{"compound": "amorphous Ta2O5 with 4.7 OH per nm²", "system": "inhibitor layer of butylphosphonic acid (bound by BuPO3H2 + OH* → PC4H10O3* + H2O), 1.27 nm² cell, 0.8 molecules per nm²", "method": "r2SCAN+rVV10", "remark": "one patch of a glass that a learned potential made; sensitive to the site; the slab has a lower form", "mean interatomic distance of the O-Ta bonds to the surface [Å]": 2.13, "Bader charge of the largest adsorbed moiety of a molecule, averaged over the molecules [e]": -0.66, "change in cell dipole moment relative to the uninhibited surface, positive with the positive end outward [e Å]": -0.03}